Simulation summary

Within r²SCAN, one added water molecule (whole or as two hydroxyls) in amorphous Ga-Zn oxide (Ga:Zn = 1:5) (at a site beside a void where it rests at charge 0 as two hydroxyls, with O bonded to Zn at 1.95 Å, Zn at 1.96 Å, and O bonded to Zn at 2.02 Å, Ga at 2.05 Å, Zn at 2.06 Å, Fermi level at the conduction band minimum, against water vapour) (remark: a learned potential made the glass; not checked against measurements, and a related check on crystals missed; without dispersion; one site in one model) is found to have a formation energy (charge 0) of -1.57 eV. A B-on-Sn substitution in rutile SnO2 (with the pure elements as reservoirs) was studied in r²SCAN with HSE06 band edges + a polaron self-interaction correction (remark: not checked against measurements), where its formation energy with Fermi level in mid gap equals 3.18 eV and its most stable charge with Fermi level in mid gap equals 0.00 e. Within rev-vdW-DF2, SiF4(ads) on the mixed Mo–Si termination of tetragonal MoSi2(110) is found to have a zero-point energy change on adsorption of 0.01 eV, a net Bader charge on the adsorbate of -0.07 e, a work function change on adsorption (one adsorbate per 1.25 nm²) of -0.13 eV and a highest harmonic wavenumber of the adsorbate of 986 cm-1. Within transition-state theory on r²SCAN+rVV10, the reaction MoCl5 → MoCl4* + Cl* at a full inhibitor layer of acetic acid (bound by AcOH → C2H3O2* + ½ H2; 7.4 per nm²), less one molecule per cell, on bare W(110) (1.48 nm² cell, gas at 10 Pa) (remark: not checked against measurements; each molecule is taken to wait as the bound ion; the adsorbed precursor is ionized, so this holds only at about one per cell; the inhibitors move aside, over an unknown barrier; with estimated vibrations) is found to have a Arrhenius activation energy of the reaction from the adsorbed state (400 °C) of 1.06 eV, a log10 of the prefactor of the reaction from the adsorbed state in s⁻¹ (400 °C) of 11.4, a log10 of the rate constant of the reaction from the adsorbed state in s⁻¹ (400 °C) of 3.5 and a log10 of the forward rate per site in s⁻¹, ignoring the reverse reaction (400 °C) of 3.4. AlN(10-10), with one F on each top Al and one H on each top N, after replacing 3.2 N per nm² by 3 F each (0.93 nm² cell) was studied in HSE06//r²SCAN+rVV10 (remark: a rebuilt layer, which a real surface needn't reach), where its highest occupied level of the slab's upper half (relative to vacuum) equals -9.66 eV and its lowest unoccupied level of the slab's upper half (relative to vacuum) equals -4.42 eV. Within r²SCAN, a defect pair of a H interstitial defect and a C-on-As substitution in As1 Ga1 (charge 0) is found to have a Bader charge of Ga (mean over 3 atoms 2.2 Å from the defect's centre) of 0.83 e, a Bader charge of Ga (one atom 2.7 Å from the defect's centre) of 0.64 e, a Bader charge of As (mean over 7 atoms 3.9 Å from the defect's centre) of -0.67 e and a Bader charge of As (mean over 3 atoms 4.2 Å from the defect's centre) of -0.68 e. Within r²SCAN ΔSCF on r²SCAN+rVV10 geometries, an F atom (in HF, which has no bond to the surface; bonded to H; donating an H bond to F) of reacted XeF2 (split into Xe (with no bond to the surface), F (on Si) and HF (with H from the slab, with no bond to the surface)) on Si(111) slab with every first-layer Si singly terminated by H (coverage 0.87 per nm²) (remark: not checked against measurements; other products may be lower) is found to have a core-level F 1s binding-energy shift (relative to F bonded to Xe in gaseous XeF2) of -0.13 eV, an initial-state part of the F 1s shift (relative to F bonded to Xe in gaseous XeF2) of -0.70 eV and a final-state (screening) part of the F 1s shift (relative to F bonded to Xe in gaseous XeF2) of 0.57 eV. A Hf-on-Al substitution in cubic ordered In0.75Al0.25As in No. 215 (an ordered alloy, with the pure elements as reservoirs) was studied in r²SCAN+rVV10 with HSE06 band edges (remark: not checked against measurements), where its formation energy with Fermi level in mid gap equals 0.12 eV and its most stable charge with Fermi level in mid gap equals 1 e. [Pb(C3H4N2)(H2O)4]²⁺ in aqueous solution (roughly square pyramidal, singlet, ligand bound by 1 ring N, protonated at ring N; ligand, in any protonation state: pyrazole) was studied in ωB97M-V/SMD//B3LYP-D4 with no outer waters, where its Wiberg bond order from Pb to the ligand's ring N equals 0.36, its lowest Wiberg bond order from Pb to water equals 0.14 and its highest Wiberg bond order from Pb to water equals 0.25. Within scalar-relativistic r²SCAN, a two-atom system of uncharged Sc and Ba in free space (lowest electronic state found, positive if the Ba end is positive) is found to have a dipole moment (1.2 Å apart) of 0.43 D, a dipole moment (1.3 Å apart) of 0.39 D, a dipole moment (1.4 Å apart) of 0.42 D, a dipole moment (1.5 Å apart) of 0.56 D, a dipole moment (1.6 Å apart) of 0.54 D and a dipole moment (1.8 Å apart) of 0.92 D. The reaction Si-O + HBr → Si-Br + H-O of one molecule with one Si-O bond in OSG network (SiCOH) of composition Si22C22O33H66 with as many CH3 groups as silicon atoms (at one 1.63 Å bond picked as typical, with the attacked Si bonded to 3 O and 1 C, and the leaving O to 2 Si at an angle of 130° to the bond) was studied in PBE0-D3(BJ) on r²SCAN+rVV10 geometries (remark: barely checked against measurements; the glass is a bond-switching model; probably about 0.2 eV too low, to judge by coupled cluster on molecules), where its transition-state energy (relative to the free gas and the empty glass) equals 1.17 eV and its activation barrier (from the molecule's lowest state beside the bond) equals 1.48 eV. the reaction CHNH* → CNH* + H* on Si-terminated ZrSi2(021) (axes c < a < b) was studied in rev-vdW-DF2 (remark: this method missed its lab check), where its activation barrier from the adsorbed reactant equals 0.96 eV. thermal ALD of NbSi2 on Si-terminated NbSi2(10-12) from Nb(CH3)3Cl2, then SiH2Cl2 (doses: 10 Pa for 2 s then 100 Pa for 10 s, with 5 s purges) was studied in a mean-field microkinetic model on r²SCAN+rVV10//rev-vdW-DF2 (worse than guessing on published processes) (remark: this model missed its lab check; the model has no sink for the precursor's carbon, so any that stays limits growth; some by-products' volatility is assumed; saturation is unsure, as dense layers rebuild the surface), where its lowest temperature of the ALD window (scanned from 50 to 400 °C) equals 375 °C. Within r²SCAN+rVV10, bis(acetylacetonato)dicarbonylruthenium adsorbed on a full inhibitor layer of acetic acid (bound by AcOH + OH* → C2H3O2* + H2O; 3.4 per nm²), less one molecule per cell, on amorphous SiO2 with 4.1 OH per 100 Å² of surface (1.45 nm² cell) (remark: one patch of a glass that a learned potential made; the slab has a lower form) is found to have a shortest distance from the molecule's O to the surface's H of 1.69 Å, a height of the precursor's Ru above the undisturbed layer's top heavy atom of 0.6 Å and a net Bader charge of the adsorbed molecule of 0.03 e. Within r²SCAN+rVV10, the reaction Ru(tmm)(CO)3 → Ru(tmm)(CO)2* + CO* (Ru(tmm)(CO)3 = tricarbonyl(trimethylenemethane)ruthenium) at a full inhibitor layer of acetic acid (bound by AcOH → C2H3O2* + ½ H2; 7.6 per nm²) on clean Ru(0001) (1.57 nm² cell) (remark: not checked against measurements; a surface atom is drawn up, over an unknown barrier; from a constrained structure, not a true saddle; its electronic state is in doubt; other bonds change too) is found to have a transition-state energy (relative to the separated reactants) of 5.70 eV, an activation barrier (from the adsorbed state) of 6.09 eV and a shift of the transition-state energy by the inhibitor (inhibited less uninhibited surface, each at its best site) of 9.64 eV. Within ωB97X-D3(BJ), gaseous HfH⁻ (triplet, anion of: hafnium monohydride) is found to have a zero-point energy of 0.079 eV and a harmonic wavenumber of 1275 cm-1. Within optB88-vdW//rev-vdW-DF2, the elementary step MoBr4* → MoBr3* + Br* on β-Mo2N(001) (Mo/N termination) (remark: the same calculation in rev-vdW-DF2 missed its lab check; it probably has a faster way to split; a reactant or product has no intact minimum) is found to have an activation barrier from the adsorbed reactant of 0.57 eV and an energy of the transition state relative to the gas-phase reactant of -5.63 eV. AlMe3 adsorbed on bare α-Al2O3(1-102) (coverage 0.82 per nm², intact) was studied in rev-vdW-DF2//r²SCAN+rVV10 (remark: not checked against measurements), where its adsorption energy (against half a free Al2Me6 molecule) equals -1.83 eV. Within optB88-vdW//rev-vdW-DF2, *CH3OH → *CH3O + *H on CH2CHCH2*-precovered Rh(111), 3.0 CH2CHCH2* nm⁻² (1.01 nm² cell) (remark: the same calculation in rev-vdW-DF2 missed its lab check on clean surfaces' barriers; it binds differently on the clean surface) is found to have an energy of the transition state less that on the clean surface, both relative to the gas of -0.01 eV. Within r²SCAN, interstitial Ar diffusion in monoclinic Ga2O3 (path: the lowest for long-range travel along one line, charge 0) (remark: not checked against measurements) is found to have a migration barrier at a hydrostatic volume change of -1.5% of 0.322 eV, a migration barrier at a hydrostatic volume change of +1.5% of 0.312 eV, a migration barrier at -2% biaxial strain in the (001) plane of 0.336 eV, a migration barrier at +2% biaxial strain in the (001) plane of 0.296 eV, a migration barrier at -1% strain under uniaxial stress along [100] of 0.307 eV and a migration barrier at +1% strain under uniaxial stress along [100] of 0.322 eV. m-ZrO2 (space group P21/c) with substitutional Y at 12.5% of cation sites and F at 6.25% of anion sites (stress-free, one quasi-random Zr28Y4O60F4 cell) was studied in HSE (remark: not checked against measurements), where its computed band gap (counting any defect levels) equals 5.48 eV. Within B3LYP-D4/C-PCM, the first saddle point on the pathway for aqueous-phase Si–N cleavage by HF in a Si(OH)F2–NHSiH3 cluster representing silicon nitride (3 further explicit waters, etchant at 1 mol/L, associative path; at this point: Si-F forms and 2 H transfers) is found to have a Si-N distance (bond to the leaving group) of 1.703 Å, a magnitude of the imaginary frequency of 104 cm-1, a Si-F distance (forming bond) of 2.418 Å and an angle between the forming bond and the bond to the leaving group of 79 degrees. Ru on Ta's site in amorphous Ru37Ta37N26 (mean over sites) was studied in PBEsol on r²SCAN geometries (remark: not checked against measurements; a learned potential made the glass; only 2 sites gave a value), where its substitution energy (against bulk Ru and bulk Ta) equals 2.18 eV. Within GGA-PBEsol, hexagonal C1 Si1 in No. 186 (4H polytype, in tension along [2-1-13], other stresses relaxed) is found to have a true tensile stress (at 15% tensile strain) of 48.5 GPa, a true tensile stress (at 17.5% tensile strain) of 49.8 GPa, a true tensile stress (at 18.8% tensile strain) of 49.6 GPa and a true tensile stress (at 20% tensile strain) of 47.7 GPa.